First-principles data

We ran harmonic transition-state theory on r2SCAN+rVV10//rev-vdW-DF2 on Mo–OH bond cleavage in adsorbed Mo(OH), giving Mo* + OH*, on Mo(321) (remark: the same calculation in rev-vdW-DF2 missed its lab check on barriers) and found that its base-10 logarithm of the forward reaction rate constant in s⁻¹ at 200 °C is 7.6, its base-10 logarithm of the forward reaction rate constant in s⁻¹ at 300 °C is 8.6, its base-10 logarithm of the forward reaction rate constant in s⁻¹ at 400 °C is 9.2 and its log10 kb (s⁻¹ per site, unit coverages) at 300 °C is 6.6.

We ran harmonic transition-state theory on r2SCAN+rVV10//rev-vdW-DF2 on the elementary step CH₂C(O)O* + O* → CHC(O)O* + OH* on Ru(10-11) (remark: the same calculation in rev-vdW-DF2 missed its lab check on barriers) and found that its base-10 logarithm of the per-site forward rate constant in s⁻¹ at 200 °C and unit coverages is -4.0, its base-10 logarithm of the per-site forward rate constant in s⁻¹ at 300 °C and unit coverages is -0.9, its base-10 logarithm of the per-site forward rate constant in s⁻¹ at 400 °C and unit coverages is 1.2 and its log10 kb (s⁻¹ per site, unit coverages) at 300 °C is 4.6.

We ran harmonic transition-state theory on optB88-vdW//rev-vdW-DF2 on the reaction Rh(C2H4)2(Cp)* + H* → Rh(C2H4)2* + CpH* on Rh(211) (remark: the same calculation in rev-vdW-DF2 missed its lab check on barriers; only an estimate, as no saddle converged) and found that its base-10 logarithm of the per-site forward rate constant in s⁻¹ at 200 °C and unit coverages is 5.5, its base-10 logarithm of the per-site forward rate constant in s⁻¹ at 300 °C and unit coverages is 6.9 and its base-10 logarithm of the per-site forward rate constant in s⁻¹ at 400 °C and unit coverages is 7.9.